Calculated properties

| compound | case | theory | remark | principal ¹⁷⁷Hf hyperfine value (smallest in size) [MHz] | principal ¹⁷⁷Hf hyperfine value (middle in size) [MHz] | principal ¹⁷⁷Hf hyperfine value (largest in size) [MHz] |
|---|---|---|---|---|---|---|
| monoclinic hafnium dioxide | S at the O position adjacent to S at the O position (S_O–S_O), charge -1, spin 1/2, on the O site with 3 Hf at a mean 2.08 Å and the O site with 3 Hf at a mean 2.08 Å, about C1 symmetry, nucleus: Hf with 5 O at 2.08 to 2.38 Å and 2 S at 2.41 to 2.45 Å, with the most spin | hybrid DFT (HSE06) | hardly checked against measurements for such a metal; the orbital term is left out, and may be large; the isotropic part lacks core polarization | 28.1 | 29.1 | 56.8 |